Calculated properties

compound	symmetry	system	method	remark	result	experimental value
C15 Mn2Zr	Fd-3m	spins ferromagnetic	DFT-PBE	-	N(E) within ~0.2 eV of EF 1.082 states/eV per atom; spin polarization near EF 42.94 %; largest atomic spin magnetic moment 0.922 μ_B	-
HfZr4O10	I4/m	-	DFT-r2SCAN	doubtful	hole conductivity effective mass (directional harmonic mean) 0.713 m₀	-
MgSiO3	Imm2	started as Imm2	DFT-PBEsol	-	bulk modulus K 210 GPa	MgSiO3 (perovskite, Pnma): bulk modulus 258 GPa (powder, isothermal, pressure derivative assumed 4, static compression)
NiCrAs8	P-31c	-	DFT-PBE	-	volume 18 Å3/atom	-
SnGe2O6	C2	-2% biaxial strain in the (010) plane	DFT (LDA)	doubtful: it relaxed to a cell whose proportions differ from the given one's by over 8%	electron effective mass 0.32 m₀	-
NiZnNI	R3m	-	DFT-PBE	-	volume 18 Å3/atom	-
Pt3TaSe8	P2/m	-	r2SCAN+rVV10	-	N(E) within ~0.4 eV of EF 0.334 states/eV per atom	-
smithsonite (ZnCO3)	R-3c	-	GW (G0W0@PBE)	-	computed energy band gap 6.2 eV	-